When VCr2N3 (R32) is calculated with SevenNet-l3i5 (machine-learned potential) (remark: without LO-TO splitting), the highest optical phonon frequency at Γ is 612 cm-1.